Simulation summary

Calculations on an isolated neutral Nb–Os atom pair (lowest-energy state found, with respect to the isolated atoms) with scalar-relativistic CCSD(T) (remark: not checked against measurements; lacks spin-orbit coupling, which matters here) yield an interaction energy (2 Å apart) of -4.506 eV.
With scalar-relativistic CCSD(T), we obtain for an isolated pair of neutral Ne and Pt atoms (lowest electronic state found, relative to the separate atoms) (remark: not checked against measurements; lacks spin-orbit coupling, which matters here) an interaction energy (1.5 Å apart) of 7.337 eV, an interaction energy (1.6 Å apart) of 4.520 eV, an interaction energy (1.8 Å apart) of 1.855 eV, an interaction energy (2 Å apart) of 0.920 eV, an interaction energy (2.2 Å apart) of 0.518 eV and an interaction energy (2.4 Å apart) of 0.243 eV.
Calculations on an isolated pair of neutral Fe and Pt atoms (lowest electronic state found, relative to the separate atoms) with scalar-relativistic CCSD(T) (remark: not checked against measurements; lacks spin-orbit coupling, which matters here; less sure, as one determinant describes the pair poorly) yield an interaction energy (1.6 Å apart) of 6.091 eV, an interaction energy (1.8 Å apart) of -0.027 eV and an interaction energy (2 Å apart) of -2.215 eV.
With scalar-relativistic CCSD(T), we obtain for an isolated neutral F–La atom pair (lowest-energy state found, with respect to the isolated atoms) (remark: not checked against measurements) an interaction energy (0.6 Å apart) of 551.8 eV, an interaction energy (0.7 Å apart) of 337.5 eV, an interaction energy (0.8 Å apart) of 201.4 eV, an interaction energy (0.9 Å apart) of 117.6 eV, an interaction energy (1 Å apart) of 67.88 eV and an interaction energy (1.1 Å apart) of 38.64 eV.